First-principles data

intermetallic BaSrGa2Al2 [P4mm], neutral gallium-site vacancy (V_Ga) (site 1 of 2), 24-site supercell | rMS-RPBEl | average DOS within approximately ±0.4 eV of the Fermi level: 0.451 states/eV per atom
intermetallic Rh2PtIn [I4/mmm], zinc-for-indium substitution (Zn_In), 1/8 substitution | r2SCAN | average DOS within approximately ±0.4 eV of the Fermi level: 1.042 states/eV per atom
lanthanum tin germanide (La5SnGe2) [Fmmm], neutral lanthanum-site vacancy (V_La) (8-fold site), 32-site supercell | HISS | average DOS within approximately ±0.4 eV of the Fermi level: 0.676 states/eV per atom
intermetallic SrMg6Zn4 [P-6m2], lead-for-magnesium substitution (Pb_Mg) (12-fold site), 1/18 substitution | r2SCAN+SOC | average DOS within approximately ±0.4 eV of the Fermi level: 0.341 states/eV per atom
intermetallic Hf5Co2Au [I4/mcm], gallium-for-gold substitution (Ga_Au), 1/4 substitution | HSE06 | average DOS within approximately ±0.4 eV of the Fermi level: 0.660 states/eV per atom
PdNiGe [P4/nmm], Mo substituting for Pd, 25% Mo | HSE06 | average DOS within approximately ±0.4 eV of the Fermi level: 0.430 states/eV per atom
lanthanum platinum gallium nitride (LaPtGaN) [P4/nmm], neutral gallium-on-platinum antisite (Ga_Pt), 32-site supercell | HSE06 | average DOS within approximately ±0.4 eV of the Fermi level: 0.255 states/eV per atom
intermetallic BaAu4In6 [P-6m2], neutral gold-site vacancy (V_Au) (8-fold site), 33-site supercell | PBEsol | average DOS within approximately ±0.4 eV of the Fermi level: 0.375 states/eV per atom
hafnium germanide (Hf2Ge) [I4/mcm], lead-for-germanium substitution (Pb_Ge), 1/8 substitution | HSE12 | average DOS within approximately ±0.4 eV of the Fermi level: 0.245 states/eV per atom
intermetallic La2Pd3IrSn4 [C222], indium-for-palladium substitution (In_Pd) (4-fold site), 1/9 substitution | optB88-vdW | average DOS within approximately ±0.4 eV of the Fermi level: 0.578 states/eV per atom
lanthanum palladium gold antimonide (La2Pd4AuSb3) [C222] | r2SCAN+SOC | average DOS within approximately ±0.4 eV of the Fermi level: 0.424 states/eV per atom
Sc3Pd2Ge4 [C2/m], As substituting for Ge (9-fold site), 1 in 12 | r2SCAN | average DOS within approximately ±0.4 eV of the Fermi level: 0.334 states/eV per atom
palladium boride (Pd7B3) [P63mc], neutral boron interstitial (B_i), 40-site supercell | rMS-RPBEl | average DOS within approximately ±0.4 eV of the Fermi level: 0.334 states/eV per atom
barium copper oxide (BaCu4O4) [P4/nbm], strontium-for-barium substitution (Sr_Ba), 1/4 substitution | PBEsol | average DOS within approximately ±0.4 eV of the Fermi level: 0.828 states/eV per atom | degree of spin polarisation around EF: -17.23 % | total magnetic moment per cell: 6.128 Bohr magnetons | maximum atom-resolved spin moment: 0.269 Bohr magnetons
TaWCo4 [P63mc] | HSE06 | average DOS within approximately ±0.4 eV of the Fermi level: 0.755 states/eV per atom
intermetallic Au5Ag6Sn [Immm] | PBEsol | average DOS within approximately ±0.4 eV of the Fermi level: 0.287 states/eV per atom